LDA on r2SCAN+rVV10 geometries gives an unsupported w-ZnO(0001) film (P6_3mc, 7 cation layers) (2×2 cell, with 2 × (OH⁻ added on the positive face and H⁺ added on the negative face), doped with 1 In for Zn and 1 N for O per 36 Å² cell, dopants in the outermost cation layer at the polarization's negative face) (remark: the same calculation in r2SCAN+rVV10 missed its lab check) a segregation energy from the film's middle (negative if favorable) of -1.103 eV per In.